DFT results

HCdOF(010) slab in Pmn21, slab thickness = 11.0 Å by vdW-DF3-opt2 (remark: doubtful: it includes the strain energy of another functional's geometry) → surface energy 0.47 J/m²
GaBa4(101) slab in I4/m, slab thickness = 11.6 Å by PBEsol → surface energy 0.54 J/m²
GaIn4AsSb4(100) slab in I-4m2, slab thickness = 4.5 Å by BEEF-vdW (remark: doubtful: it includes the strain energy of another functional's geometry) → surface energy 0.34 J/m²
MoHfGe(100) slab in Pnma, slab thickness = 7.0 Å by PBEsol → surface energy 2.95 J/m²
BaMgAu2Al2 in P-3m1, (11-20) surface, 4.5 Å film by mBEEF (remark: doubtful: it includes the strain energy of another functional's geometry) → surface energy 0.85 J/m²
Zn3Pd(100) slab in I4/mmm, slab thickness = 7.5 Å by PET-MAD-S 1.6 (machine-learned potential) → surface energy 1.27 J/m²
Ga2Ir2Ta2Zr(10-11) slab in R-3m, slab thickness = 11.1 Å by LDA (remark: doubtful: it includes the strain energy of another functional's geometry) → surface energy 2.63 J/m²
BiCaLi(001) slab in Pnma, slab thickness = 12.6 Å by PBEsol → surface energy 0.74 J/m²
CaCuSb in P63/mmc, (11-20) surface, 4.4 Å film by HSE06 (remark: doubtful: it includes the strain energy of another functional's geometry) → surface energy 0.80 J/m²
orthorhombic dimolybdenum carbide(110) slab, slab thickness = 11.1 Å by HSE06 (remark: doubtful: it includes the strain energy of another functional's geometry) → surface energy 3.09 J/m²
TaSi in P213, (001) surface, 10.0 Å film by BEEF-vdW → surface energy 2.37 J/m²
thallium(I) periodate(001) slab in I41/a, slab thickness = 12.6 Å by r2SCAN → surface energy 0.18 J/m²
Al2In3AsSb4(100) slab in I-4m2, slab thickness = 6.7 Å by WC (remark: doubtful: it includes the strain energy of another functional's geometry) → surface energy 0.56 J/m²
Fe in R-3m, (0001) surface, 3.9 Å film by BEEF-vdW → surface energy 2.76 J/m² [experimental value: Fe (Im-3m): mean surface energy = 2.17 J/m²]
Pd2Pt8Rh(100) slab in C2/m, slab thickness = 13.6 Å by r2SCAN → surface energy 1.94 J/m²
V3Ga2 in P4/mbm, (100) surface, 13.0 Å film by r2SCAN → surface energy 2.58 J/m²
BaHfSe3 in Cmcm, (110) surface, 10.0 Å film by WC (remark: doubtful: it includes the strain energy of another functional's geometry) → surface energy 0.34 J/m²
OsBaF6(11-20) slab in R-3, slab thickness = 3.7 Å by PBEsol → surface energy 0.21 J/m²
uranium dibismuthide(100) slab in P4/nmm, slab thickness = 8.8 Å by LDA (remark: not the ground state; doubtful: it includes the strain energy of another functional's geometry) → surface energy 1.03 J/m²
Ti4WGe3 in I4/mcm, (101) surface, 11.3 Å film by PBEsol → surface energy 2.12 J/m²
Al2AuTi3(110) slab in P4/mmm, slab thickness = 4.0 Å by MACE-MPA-0 (machine-learned potential) → surface energy 1.52 J/m²
Ga2ZrSc2(101) slab in P4/mbm, slab thickness = 12.3 Å by r2SCAN+SOC (remark: doubtful: it includes the strain energy of another functional's geometry) → surface energy 1.51 J/m²
Pb3Sn3S2Se4 in P-3m1, (10-10) surface, 10.9 Å film by PBEsol → surface energy 0.42 J/m²
Co2TiSc(110) slab in P4/mmm, slab thickness = 4.2 Å by PBEsol+SOC (remark: doubtful: it includes the strain energy of another functional's geometry) → surface energy 1.84 J/m²
HgBi2 in P-3m1, (10-10) surface, 7.8 Å film by PET-MAD-S 1.6 (machine-learned potential) → surface energy 0.44 J/m²
NaAuSe2 in P21/c, (100) surface, 13.6 Å film by vdW-DF-cx (remark: doubtful: it includes the strain energy of another functional's geometry) → surface energy 0.41 J/m²
Pd8Cu in I4/mmm, (110) surface, 5.8 Å film by HISS (remark: doubtful: it includes the strain energy of another functional's geometry) → surface energy 1.41 J/m²
NbZrHf2N4(100) slab in I-4m2, slab thickness = 6.7 Å by r2SCAN → surface energy 1.60 J/m²
CaRuIrSi2 in I-4m2, (100) surface, 6.2 Å film by HSE06 (remark: doubtful: it includes the strain energy of another functional's geometry) → surface energy 2.12 J/m²
RhRuZr4(101) slab in P4/mmm, slab thickness = 9.4 Å by r2SCAN → surface energy 2.04 J/m²
PtCuCaGe2(100) slab in I-4m2, slab thickness = 8.4 Å by PBEsol → surface energy 1.05 J/m²
Pd4Sc2LaMg(11-20) slab in R-3m, slab thickness = 4.6 Å by r2SCAN → surface energy 1.14 J/m²